Relaxed structures from a DFT study of Te on Sb's site in Al2SbAs (P-4m2)

They can include metastable forms and reference structures, such as a clean host or a free molecule. Learned potentials proposed many of the starting structures, and made any amorphous part.

A periodic cell (Al24As12Sb11Te, charge +1), relaxed in r2SCAN+rVV10:
48
Lattice="-4.1789 -8.3578 -5.9181 4.1789 -8.3578 5.9181 -8.3578 4.1789 5.9181" pbc="T T T"
As -6.274 -6.282 -2.956
Al -2.099 -12.531 -1.599
Al -6.26 -8.36 -1.586
Al -2.094 -8.36 -1.58
Al -6.271 -4.177 -1.605
Al -2.106 -4.181 -1.597
Sb -4.178 -12.531 0.003
Sb -4.179 -8.359 0.017
Sb -8.357 -4.18 0.013
Sb -4.189 -4.185 0.004
Al -0.001 -14.568 1.641
Al -4.174 -10.451 1.601
Al 0.001 -10.447 1.596
Al -8.348 -6.279 1.591
Al -4.177 -6.27 1.603
Al -0.001 -6.268 1.596
Al -8.352 -2.079 1.591
Al -4.187 -2.097 1.592
Al -0.002 -2.148 1.643
As -2.083 -10.451 2.959
As -6.278 -10.439 2.956
As -10.436 -6.257 2.958
As -6.267 -6.268 2.959
As -2.082 -6.268 2.959
As -10.439 -2.1 2.96
As -6.27 -2.091 2.957
As -2.096 -2.077 2.957
Al -6.203 -12.534 4.265
Al -6.248 -8.351 4.318
Al -2.074 -8.359 4.308
Al 2.027 -8.356 4.268
Al -6.269 -4.179 4.312
Al -2.079 -4.181 4.31
Al -6.257 -0.005 4.313
Sb -8.349 -8.36 5.905
Sb -4.158 -8.358 5.914
Sb 0.004 -8.352 5.939
Sb -8.349 -4.178 5.92
Sb -4.172 -4.173 5.9
Sb -8.353 0.002 5.902
Sb -4.176 -0.003 5.915
Al -4.176 -6.26 7.486
Al -0.003 -6.252 7.513
Al -4.176 -2.095 7.495
As -6.251 -6.275 8.87
As -2.102 -6.274 8.873
As -6.252 -2.081 8.871
Te -4.174 -4.18 11.83

A periodic cell (Al24As12Sb11Te, charge -1), relaxed in r2SCAN+rVV10:
48
Lattice="-4.1789 -8.3578 -5.9181 4.1789 -8.3578 5.9181 -8.3578 4.1789 5.9181" pbc="T T T"
Al -4.131 -9.732 -3.931
Al -4.134 -6.944 -3.929
As -6.346 -6.275 -2.93
Al -6.331 -8.339 -1.561
Al -2.073 -8.344 -1.585
Al -6.323 -4.17 -1.601
Al -1.989 -12.595 -1.519
Al -2.023 -4.127 -1.487
Sb -4.19 -8.329 -0.001
Sb -8.427 -4.175 0.024
Sb -4.222 -4.176 0.001
Sb -0.01 -8.369 0.068
Sb -0.005 -12.888 0.177
Sb -0.03 -3.855 0.222
Al -0.027 -10.602 1.502
Al -0.021 -6.154 1.517
Al -4.174 -10.43 1.564
Al -8.364 -6.272 1.638
Al -4.204 -6.267 1.619
Al -8.359 -2.066 1.614
Al -4.225 -2.092 1.608
As -2.088 -10.453 2.935
As -6.269 -10.418 2.914
As -2.086 -6.254 2.94
As -6.282 -6.284 3.001
As -6.298 -2.064 2.999
As -2.16 -2.039 2.977
As -10.362 -6.295 3.068
As -10.351 -2.041 3.061
Al -6.191 -12.558 4.141
Al 1.957 -8.383 4.08
Al -2.091 -8.355 4.279
Al -6.311 -4.177 4.337
Al -2.089 -4.162 4.288
Al -6.368 -8.385 4.388
Al -6.393 0.019 4.411
Sb -4.188 -8.372 5.88
Sb 0.019 -8.384 5.874
Sb -4.182 -4.18 5.896
Sb 0.007 -4.169 5.891
Sb -4.238 0.023 5.945
Al -4.199 -6.288 7.47
Al -0.002 -6.286 7.46
Al -4.204 -2.091 7.49
As -6.312 -6.343 8.805
As -2.088 -6.336 8.813
As -6.302 -2.05 8.825
Te -4.227 -4.194 11.409

A periodic cell (Al48As24Sb23Te, charge +1), relaxed in r2SCAN+rVV10:
96
Lattice="0 8.3578 11.8363 8.3578 -12.5367 0 8.3578 12.5367 0" pbc="T T T"
Sb 4.182 -4.18 0.002
Sb 12.528 -4.18 0.002
Sb 4.178 0.002 0.016
Sb 8.355 0.005 0.001
Sb 12.533 0.002 0.015
Sb 4.18 4.184 0.001
Sb 8.355 4.191 0.002
Sb 12.529 4.183 0
Al 8.359 -10.388 1.644
Al 8.36 -6.272 1.595
Al 4.19 -2.099 1.594
Al 8.359 -2.091 1.587
Al 12.528 -2.098 1.594
Al 4.19 2.102 1.594
Al 8.359 2.098 1.593
Al 12.527 2.102 1.594
Al 4.182 6.269 1.596
Al 8.359 6.278 1.598
Al 12.537 6.269 1.596
Al 8.358 10.388 1.643
As 6.269 -6.27 2.955
As 10.447 -6.271 2.955
As 6.272 -2.087 2.959
As 10.444 -2.087 2.959
As 2.096 2.076 2.963
As 6.27 2.095 2.963
As 10.445 2.095 2.963
As 14.619 2.076 2.962
As 6.269 6.273 2.959
As 10.447 6.273 2.958
As 6.262 10.461 2.962
As 10.453 10.461 2.961
Al 6.265 -4.18 4.314
Al 10.448 -4.18 4.314
Al 2.089 -0.002 4.346
Al 6.266 0.002 4.32
Al 10.446 0.002 4.319
Al 14.624 -0.001 4.346
Al 2.086 4.184 4.322
Al 6.268 4.186 4.325
Al 10.445 4.186 4.324
Al 14.626 4.184 4.322
Al 6.273 8.355 4.325
Al 10.44 8.355 4.324
Sb 8.355 -4.176 5.907
Sb 4.185 0.002 5.928
Sb 8.355 0.009 5.914
Sb 12.525 0.002 5.927
Sb 4.173 4.182 5.918
Sb 8.355 4.183 5.919
Sb 12.537 4.181 5.919
Sb 16.712 4.178 5.916
Sb 4.175 8.363 5.912
Sb 8.356 8.363 5.924
Sb 12.534 8.364 5.912
Sb 8.355 12.542 5.931
Al 8.36 -6.262 7.493
Al 8.36 -2.088 7.491
Al 4.182 2.095 7.514
Al 8.36 2.093 7.51
Al 12.538 2.094 7.514
Al 4.187 6.275 7.505
Al 8.359 6.269 7.511
Al 12.532 6.276 7.505
Al 4.188 10.443 7.512
Al 8.36 10.448 7.518
Al 12.533 10.443 7.513
Al 8.36 14.634 7.518
As 6.281 -2.084 8.877
As 10.437 -2.084 8.875
As 6.271 2.092 8.877
As 10.446 2.092 8.877
As 2.081 6.266 8.874
As 6.268 6.269 8.877
As 10.448 6.269 8.877
As 14.636 6.267 8.873
As 6.269 10.449 8.882
As 10.448 10.449 8.882
As 6.268 14.629 8.878
As 10.449 14.629 8.878
Al 6.255 0.008 10.24
Al 10.458 0.008 10.24
Al 2.101 4.175 10.241
Al 6.27 4.18 10.238
Al 10.443 4.18 10.238
Al 14.611 4.175 10.24
Al 2.158 8.359 10.192
Al 6.269 8.357 10.234
Al 10.444 8.357 10.234
Al 14.556 8.359 10.193
Al 6.27 12.539 10.24
Al 10.442 12.539 10.24
Te 8.356 -4.178 11.831
Sb 8.355 -0.008 11.823
Sb 8.355 4.173 11.835
Sb 8.354 16.727 11.821

A periodic cell (Al24As12Sb11Te, charge +1), relaxed in HSE06:
48
Lattice="-4.1789 -8.3578 -5.9181 4.1789 -8.3578 5.9181 -8.3578 4.1789 5.9181" pbc="T T T"
As -6.275 -6.282 -2.955
Al -2.095 -12.531 -1.593
Al -6.261 -8.362 -1.581
Al -2.091 -8.36 -1.575
Al -6.265 -4.176 -1.6
Al -2.107 -4.182 -1.596
Sb -4.178 -12.527 0
Sb -4.178 -8.357 0.013
Sb -8.357 -4.183 0.011
Sb -4.184 -4.184 0.004
Al -0.002 -14.555 1.642
Al -4.172 -10.447 1.596
Al -0.003 -10.445 1.592
Al -8.35 -6.278 1.592
Al -4.178 -6.268 1.598
Al -0.001 -6.272 1.592
Al 0 -2.156 1.636
Al -8.351 -2.08 1.586
Al -4.185 -2.099 1.591
As -6.276 -10.443 2.957
As -2.084 -10.449 2.962
As -10.44 -6.257 2.96
As -6.267 -6.268 2.96
As -2.083 -6.267 2.956
As -10.439 -2.103 2.96
As -6.27 -2.089 2.958
As -2.091 -2.08 2.957
Al -6.2 -12.535 4.271
Al -6.248 -8.352 4.318
Al -2.076 -8.355 4.312
Al 2.023 -8.356 4.268
Al -6.268 -4.179 4.315
Al -2.082 -4.182 4.315
Al -6.26 -0.005 4.317
Te -8.357 -12.532 5.917
Sb -8.346 -8.355 5.902
Sb -4.162 -8.357 5.913
Sb 0.008 -8.359 5.934
Sb -8.347 -4.18 5.919
Sb -4.175 -4.175 5.902
Sb -8.359 -0.004 5.902
Sb -4.179 0.002 5.916
Al -4.175 -6.26 7.486
Al -0.001 -6.255 7.504
Al -4.175 -2.094 7.49
As -6.254 -6.276 8.871
As -2.098 -6.273 8.873
As -6.252 -2.08 8.873

A periodic cell (Al24As12Sb11Te, net moment 1 μB), relaxed in HSE06:
48
Lattice="-4.1789 -8.3578 -5.9181 4.1789 -8.3578 5.9181 -8.3578 4.1789 5.9181" pbc="T T T"
As -6.273 -6.283 -2.957
Al -2.099 -12.528 -1.596
Al -6.259 -8.361 -1.58
Al -2.092 -8.36 -1.575
Al -6.266 -4.178 -1.602
Al -2.105 -4.185 -1.597
Sb -4.178 -12.53 0.001
Sb -4.178 -8.36 0.015
Sb -8.355 -4.182 0.011
Sb -4.185 -4.184 0.002
Al -0.001 -14.56 1.636
Al -4.173 -10.451 1.597
Al 0 -10.447 1.594
Al -8.348 -6.278 1.589
Al -4.175 -6.269 1.594
Al 0 -6.269 1.593
Al -0.001 -2.154 1.633
Al -8.351 -2.08 1.584
Al -4.185 -2.098 1.588
As -6.279 -10.439 2.957
As -2.083 -10.45 2.962
As -10.438 -6.254 2.958
As -6.265 -6.266 2.959
As -2.082 -6.267 2.959
As -10.438 -2.105 2.959
As -6.269 -2.092 2.957
As -2.093 -2.077 2.957
Al -6.199 -12.534 4.274
Al -2.073 -8.357 4.314
Al 2.021 -8.356 4.272
Al -6.252 -8.349 4.322
Al -6.27 -4.179 4.32
Al -2.077 -4.18 4.315
Al -6.26 -0.006 4.318
Sb -8.351 -8.355 5.902
Sb -4.163 -8.357 5.911
Sb 0.004 -8.354 5.938
Sb -8.35 -4.179 5.922
Sb -4.173 -4.175 5.9
Sb -8.356 -0.003 5.901
Sb -4.178 0 5.915
Al -4.177 -6.261 7.483
Al -0.004 -6.252 7.508
Al -4.177 -2.094 7.489
As -6.251 -6.277 8.874
As -2.104 -6.274 8.874
As -6.251 -2.079 8.876
Te -4.177 -4.178 11.83

A periodic cell (Al24As12Sb11Te, charge -1), relaxed in HSE06 with forces of up to 0.11 eV/Å left:
48
Lattice="-4.1789 -8.3578 -5.9181 4.1789 -8.3578 5.9181 -8.3578 4.1789 5.9181" pbc="T T T"
Al -4.141 -9.737 -3.916
Al -4.139 -6.957 -3.932
As -6.345 -6.274 -2.938
Al -6.333 -8.34 -1.569
Al -2.061 -8.341 -1.579
Al -6.32 -4.173 -1.598
Al -1.992 -12.595 -1.515
Al -2.017 -4.13 -1.478
Sb -4.19 -8.32 -0.017
Sb -8.42 -4.172 0.017
Sb -4.22 -4.182 0.004
Sb 0.002 -8.363 0.061
Sb -0.004 -12.871 0.197
Sb -0.023 -3.834 0.212
Al -0.027 -10.581 1.511
Al -4.17 -10.424 1.545
Al -0.029 -6.139 1.502
Al -8.364 -6.27 1.624
Al -4.206 -6.264 1.618
Al -8.362 -2.066 1.612
Al -4.23 -2.089 1.602
As -2.099 -10.458 2.935
As -6.255 -10.411 2.906
As -2.088 -6.256 2.939
As 2.043 -6.228 2.898
As -6.289 -6.292 3.001
As -6.298 -2.063 2.999
As -2.171 -2.049 2.979
As -10.358 -6.294 3.07
As -10.357 -2.041 3.059
Al -6.184 -12.551 4.137
Al 1.947 -8.384 4.076
Al -2.082 -8.357 4.282
Al -6.303 -4.179 4.336
Al -2.096 -4.167 4.295
Al -6.366 -8.388 4.398
Al -6.392 0.018 4.416
Sb -4.176 -8.378 5.878
Sb 0.023 -8.38 5.881
Sb -4.179 -4.179 5.906
Sb 0.002 -4.18 5.893
Sb -4.234 0.011 5.945
Al -4.2 -6.288 7.471
Al -0.011 -6.284 7.466
Al -4.202 -2.09 7.499
As -6.307 -6.349 8.809
As -2.097 -6.332 8.821
Te -4.229 -4.224 11.41

A periodic cell (Al24As12Sb11Te, charge +1), relaxed in DD-RSH-CAM:
48
Lattice="-4.1789 -8.3578 -5.9181 4.1789 -8.3578 5.9181 -8.3578 4.1789 5.9181" pbc="T T T"
As -6.274 -6.282 -2.956
Al -2.098 -12.531 -1.591
Al -6.26 -8.36 -1.577
Al -2.094 -8.359 -1.572
Al -6.271 -4.177 -1.597
Al -2.105 -4.181 -1.589
Sb -4.178 -12.531 0.001
Sb -4.179 -8.359 0.016
Sb -8.357 -4.181 0.014
Sb -4.189 -4.185 0.003
Al -0.002 -14.568 1.633
Al -4.173 -10.451 1.593
Al 0 -10.447 1.588
Al -8.348 -6.279 1.585
Al -4.176 -6.269 1.593
Al -0.002 -6.267 1.588
Al -8.352 -2.079 1.583
Al -4.186 -2.097 1.583
Al -0.003 -2.148 1.635
As -2.083 -10.451 2.96
As -6.277 -10.439 2.956
As -10.437 -6.256 2.959
As -6.266 -6.268 2.959
As -2.083 -6.268 2.959
As -10.44 -2.101 2.961
As -6.269 -2.091 2.957
As -2.096 -2.077 2.959
Al -6.202 -12.534 4.273
Al -6.248 -8.351 4.324
Al -2.074 -8.358 4.316
Al 2.028 -8.355 4.276
Al -6.268 -4.179 4.32
Al -2.078 -4.181 4.318
Al -6.258 -0.005 4.319
Sb -8.349 -8.359 5.904
Sb -4.16 -8.358 5.913
Sb 0.004 -8.353 5.937
Sb -8.348 -4.179 5.92
Sb -4.173 -4.173 5.901
Sb -8.353 0.003 5.901
Sb -4.178 -0.002 5.915
Al -4.176 -6.26 7.48
Al -0.002 -6.252 7.504
Al -4.177 -2.095 7.488
As -6.252 -6.275 8.871
As -2.1 -6.273 8.873
As -6.253 -2.082 8.872
Te -4.173 -4.18 11.829

A periodic cell (Al24As12Sb11Te, net moment 1 μB), relaxed in DD-RSH-CAM:
48
Lattice="-4.1789 -8.3578 -5.9181 4.1789 -8.3578 5.9181 -8.3578 4.1789 5.9181" pbc="T T T"
As -6.273 -6.283 -2.957
Al -2.099 -12.528 -1.597
Al -6.259 -8.361 -1.582
Al -2.092 -8.36 -1.577
Al -6.266 -4.178 -1.603
Al -2.105 -4.185 -1.599
Sb -4.178 -12.53 0.002
Sb -4.178 -8.36 0.015
Sb -8.355 -4.182 0.012
Sb -4.185 -4.184 0.002
Al -0.001 -14.56 1.637
Al -4.173 -10.451 1.599
Al 0 -10.447 1.595
Al -8.348 -6.278 1.591
Al -4.175 -6.269 1.596
Al 0 -6.269 1.595
Al -0.001 -2.154 1.634
Al -8.351 -2.08 1.586
Al -4.185 -2.098 1.589
As -6.279 -10.439 2.957
As -2.083 -10.45 2.962
As -10.438 -6.254 2.958
As -6.265 -6.266 2.959
As -2.082 -6.267 2.959
As -10.438 -2.105 2.959
As -6.269 -2.092 2.957
As -2.093 -2.077 2.957
Al -6.199 -12.534 4.272
Al -2.073 -8.357 4.312
Al 2.021 -8.356 4.27
Al -6.252 -8.35 4.32
Al -6.27 -4.179 4.318
Al -2.077 -4.18 4.313
Al -6.26 -0.006 4.317
Sb -8.351 -8.355 5.902
Sb -4.163 -8.357 5.911
Sb 0.004 -8.354 5.938
Sb -8.35 -4.179 5.922
Sb -4.173 -4.174 5.9
Sb -8.356 -0.003 5.901
Sb -4.178 0 5.915
Al -4.177 -6.261 7.485
Al -0.004 -6.252 7.51
Al -4.177 -2.094 7.491
As -6.251 -6.277 8.874
As -2.104 -6.274 8.874
As -6.251 -2.079 8.876
Te -4.177 -4.178 11.83

A periodic cell (Al24As12Sb11Te, charge -1), relaxed in DD-RSH-CAM with forces of up to 0.11 eV/Å left:
48
Lattice="-4.1789 -8.3578 -5.9181 4.1789 -8.3578 5.9181 -8.3578 4.1789 5.9181" pbc="T T T"
Al -4.14 -9.739 -3.918
Al -4.139 -6.955 -3.935
As -6.344 -6.273 -2.94
Al -6.332 -8.34 -1.571
Al -2.061 -8.341 -1.581
Al -6.321 -4.173 -1.6
Al -1.991 -12.595 -1.515
Al -2.015 -4.129 -1.478
Sb -4.19 -8.319 -0.018
Sb -8.42 -4.172 0.018
Sb -4.22 -4.183 0.003
Sb 0.001 -8.363 0.062
Sb -0.005 -12.878 0.202
Sb -0.024 -3.827 0.217
Al -0.027 -10.583 1.51
Al -4.171 -10.423 1.546
Al -0.028 -6.137 1.501
Al -8.363 -6.271 1.624
Al -4.205 -6.264 1.619
Al -8.361 -2.065 1.612
Al -4.231 -2.09 1.602
As -2.098 -10.458 2.934
As -6.255 -10.411 2.908
As -2.086 -6.257 2.938
As 2.043 -6.228 2.899
As -6.289 -6.293 3.002
As -6.299 -2.063 3
As -2.17 -2.049 2.977
As -10.358 -6.295 3.068
As -10.358 -2.04 3.057
Al -6.186 -12.551 4.139
Al 1.95 -8.384 4.078
Al -2.081 -8.357 4.281
Al -6.303 -4.179 4.335
Al -2.095 -4.167 4.293
Al -6.369 -8.388 4.398
Al -6.395 0.018 4.416
Sb -4.177 -8.378 5.876
Sb 0.025 -8.381 5.882
Sb -4.178 -4.179 5.905
Sb 0.003 -4.178 5.892
Sb -4.234 0.011 5.943
Al -4.201 -6.288 7.471
Al -0.012 -6.283 7.466
Al -4.202 -2.09 7.5
As -6.307 -6.35 8.81
As -2.097 -6.332 8.822
Te -4.229 -4.225 11.415
